Within HSE, the hydrogen–lanthanum complex (H_i–La_Hf) in monoclinic HfO2 (charge +1, spin 1/2, about C1 symmetry, nucleus: Hf with 7 O at 2.03 to 2.23 Å, 3.1 Å from the atom with the most spin) (remark: the isotropic part lacks core polarization) is found to have an isotropic hyperfine coupling constant of ¹⁷⁷Hf of -7.59 MHz and an axial part (A∥ − A_iso)/2 of the ¹⁷⁷Hf hyperfine tensor of -0.34 MHz.